First-principles data

hybrid DFT (HSE06) run on 4H-SiC (P63mc), F on C's site next to a vacancy of Si, in its lowest form at each charge (remark: not checked against measurements) finished: lowest principal value of the elastic dipole (positive if it expands the crystal) (charge 0) = 0.9 eV, middle principal value of the elastic dipole (positive if it expands the crystal) (charge 0) = 6.4 eV, highest principal value of the elastic dipole (positive if it expands the crystal) (charge 0) = 8.2 eV
DD-r2SCAN run on monoclinic HfO2 (P2_1/c), Pd_Hf center, ground-state configuration in each charge state (remark: the supercell may bias an open shell's anisotropy; not checked against measurements) finished: lowest principal value of the elastic dipole (positive if it expands the crystal) (charge -1, Fermi level at the valence band top) = -1.9 eV, middle principal value of the elastic dipole (positive if it expands the crystal) (charge -1, Fermi level at the valence band top) = 4.8 eV, highest principal value of the elastic dipole (positive if it expands the crystal) (charge -1, Fermi level at the valence band top) = 8.1 eV
DFT (r2SCAN) run on monoclinic InGaZnO4 (P2/m), Si_Ga-N_O associate, no cation disorder, lowest-energy defect geometry at each charge (remark: not checked against measurements) finished: lowest principal value of the elastic dipole (positive if it expands the crystal) (charge 0) = -6.7 eV, middle principal value of the elastic dipole (positive if it expands the crystal) (charge 0) = -4.1 eV, highest principal value of the elastic dipole (positive if it expands the crystal) (charge 0) = -0.5 eV
DD-r2SCAN run on Si, Y_i center, ground-state configuration in each charge state finished: lowest principal value of the elastic dipole (positive if it expands the crystal) (charge +2, Fermi level at the valence band top) = 15.4 eV, middle principal value of the elastic dipole (positive if it expands the crystal) (charge +2, Fermi level at the valence band top) = 16.3 eV, highest principal value of the elastic dipole (positive if it expands the crystal) (charge +2, Fermi level at the valence band top) = 16.3 eV
DFT (r2SCAN) run on AlN, Ni_Al center, ground-state configuration in each charge state (remark: not checked against measurements) finished: lowest principal value of the elastic dipole (positive if it expands the crystal) (charge -1, Fermi level at the valence band top) = -2.4 eV, middle principal value of the elastic dipole (positive if it expands the crystal) (charge -1, Fermi level at the valence band top) = 7.5 eV, highest principal value of the elastic dipole (positive if it expands the crystal) (charge -1, Fermi level at the valence band top) = 9.8 eV
DFT-PBEsol run on monoclinic HfZrO4 (Pc), Mn_i center, ordered alloy, at the energy minimum of the migration path (remark: a rival form or path lies close; the supercell may bias an open shell's anisotropy; not checked against measurements) finished: lowest principal value of the elastic dipole (positive if it expands the crystal) (charge +3, Fermi level at the valence band top) = 11.4 eV, middle principal value of the elastic dipole (positive if it expands the crystal) (charge +3, Fermi level at the valence band top) = 12.6 eV, highest principal value of the elastic dipole (positive if it expands the crystal) (charge +3, Fermi level at the valence band top) = 28.4 eV
DD-r2SCAN run on GaN, Pb_Ga center, ground-state configuration in each charge state (remark: not checked against measurements) finished: lowest principal value of the elastic dipole (positive if it expands the crystal) (charge -1, Fermi level at the valence band top) = 19.0 eV, middle principal value of the elastic dipole (positive if it expands the crystal) (charge -1, Fermi level at the valence band top) = 19.0 eV, highest principal value of the elastic dipole (positive if it expands the crystal) (charge -1, Fermi level at the valence band top) = 24.3 eV
DD-r2SCAN run on beta-Ga2O3, Li_i-C_O associate, ground-state configuration in each charge state (remark: not checked against measurements) finished: lowest principal value of the elastic dipole (positive if it expands the crystal) (charge +1, Fermi level at the valence band top) = -2.8 eV, middle principal value of the elastic dipole (positive if it expands the crystal) (charge +1, Fermi level at the valence band top) = 14.8 eV, highest principal value of the elastic dipole (positive if it expands the crystal) (charge +1, Fermi level at the valence band top) = 21.5 eV
hybrid DFT (HSE06) run on α-Al2O3 (R-3c), As on O's site, in its lowest form at each charge (remark: the supercell may bias an open shell's anisotropy; not checked against measurements) finished: lowest principal value of the elastic dipole (positive if it expands the crystal) (charge 0) = 18.8 eV, middle principal value of the elastic dipole (positive if it expands the crystal) (charge 0) = 33.3 eV, highest principal value of the elastic dipole (positive if it expands the crystal) (charge 0) = 42.8 eV
DD-r2SCAN run on beta-Si3N4, Ir_i center, ground-state configuration in each charge state (remark: the supercell may bias an open shell's anisotropy; not checked against measurements) finished: lowest principal value of the elastic dipole (positive if it expands the crystal) (charge +1, Fermi level at the valence band top) = 5.6 eV, middle principal value of the elastic dipole (positive if it expands the crystal) (charge +1, Fermi level at the valence band top) = 5.6 eV, highest principal value of the elastic dipole (positive if it expands the crystal) (charge +1, Fermi level at the valence band top) = 5.8 eV
DD-r2SCAN run on monoclinic ZrO2, H_i-F_O associate, ground-state configuration in each charge state (remark: the pair may not be bound; not checked against measurements) finished: lowest principal value of the elastic dipole (positive if it expands the crystal) (charge +2, Fermi level at the valence band top) = -5.6 eV, middle principal value of the elastic dipole (positive if it expands the crystal) (charge +2, Fermi level at the valence band top) = 1.3 eV, highest principal value of the elastic dipole (positive if it expands the crystal) (charge +2, Fermi level at the valence band top) = 8.7 eV
hybrid DFT (HSE06) run on α-quartz SiO2 (P3_221), F_i-C_O associate, ground-state configuration in each charge state (remark: not checked against measurements) finished: lowest principal value of the elastic dipole (positive if it expands the crystal) (charge -1, Fermi level at the valence band top) = 0.6 eV, middle principal value of the elastic dipole (positive if it expands the crystal) (charge -1, Fermi level at the valence band top) = 2.0 eV, highest principal value of the elastic dipole (positive if it expands the crystal) (charge -1, Fermi level at the valence band top) = 8.8 eV